Computed values

1. surface-hydroxylated (0001) α-Al2O3 (areal density of bridging OH = 15.3 nm⁻²), Br atom (bonded to B; accepting 2 H bonds from O; one of 3 alike) of intact adsorbed BBr3, adsorption density 0.73 nm⁻²: r2SCAN ΔSCF on r2SCAN+rVV10 geometries (remark: its lab check passed, but had no case like this; a bond of the surface opens) core-level Br 3d5/2 binding energy (from the vacuum level of the adsorbate-free surface, calibrated to one measured line) 73.54 eV
2. gaseous antimony tribromide (SbBr3), Br atom (bonded to Sb; one of 3 alike), isolated molecule: HSE06 ΔSCF on r2SCAN+rVV10 geometries (remark: its lab check passed, but lacked some of these elements) core-level Br 3d5/2 binding energy (from the vacuum level, calibrated to one measured line) 75.84 eV, core-level Br 3d5/2 binding-energy shift (relative to Br bonded to H in gaseous HBr) -1.52 eV
3. HfO2/SiO2 on Si(001), added Br atom (bonded to 1 Si at 2.24 Å; 0.4 Å into the amorphous SiO2 from the Si/SiO2 interface at the channel's upper face) at a Si dangling bond (backed by two Si and one O) with added Br (charge 0; 0.2 Å into the Si from the Si/SiO2 interface at the channel's upper face) in a stack: HSE06 ΔSCF (remark: atoms' shifts narrowly missed their lab check; one small model of the interface) core-level Br 3d5/2 binding energy (from the valence band maximum of Si, calibrated to one measured line) 68.60 eV
4. monoclinic HfO2(-111) hydroxylated to 2.3 bridged and 2.3 terminal OH groups/nm², Br atom (bonded to H, and to Hf of the surface; donating an H bond to O) of intact adsorbed HBr, adsorption density 0.76 nm⁻²: r2SCAN ΔSCF on r2SCAN+rVV10 geometries (remark: its lab check passed, but had no case like this; at best metastable, as a reacted form is lower) core-level Br 3d5/2 binding energy (from the vacuum level of the adsorbate-free surface, calibrated to one measured line) 75.03 eV
5. O(2×2)/Ru(0001) surface with hcp-site O at 1/4 ML coverage, Br atom (bonded to 3 Ru of the surface; one of 2 alike) of reacted Br2 (split into 2 × Br (on Ru)), adsorption density 0.99 nm⁻²: PBEsol ΔSCF on r2SCAN+rVV10 geometries (remark: other products may be lower) core-level Br 3d5/2 binding energy (from the Fermi level, calibrated to one measured line) 69.04 eV
6. hydroxylated α-cristobalite SiO2(101) (single silanols, 4.9 OH/nm²), Br atom (bonded to Al; accepting an H bond from O; one of 2 alike) of intact adsorbed AlBr3, adsorption density 0.61 nm⁻²: PBEsol ΔSCF on r2SCAN+rVV10 geometries (remark: its lab check passed, but had no case like this) core-level Br 3d5/2 binding energy (from the vacuum level of the adsorbate-free surface, calibrated to one measured line) 75.19 eV
7. β-Si3N4 (0001) with surface densities of 6.0 nm⁻² for NH2 and 6.0 nm⁻² for NH, Br atom (in Br3Hf; bonded to Hf; accepting an H bond from N; one of 3 alike) of the adsorbed product of the step N-H* + HfBr4 → N-HfBr3* + HBr, adsorption density 0.67 nm⁻²: r2SCAN ΔSCF on r2SCAN+rVV10 geometries (remark: its lab check passed, but had no case like this; the product may have lower forms) core-level Br 3d5/2 binding energy (from the vacuum level of the adsorbate-free surface, calibrated to one measured line) 72.04 eV
8. pristine Mo(110), Br atom (bonded to 3 Mo of the surface; one of 2 alike) of reacted Br2 (split into 2 × Br (on Mo)), adsorption density 0.89 nm⁻²: r2SCAN ΔSCF on r2SCAN+rVV10 geometries (remark: other products may be lower) core-level Br 3d5/2 binding energy (from the Fermi level, calibrated to one measured line) 69.64 eV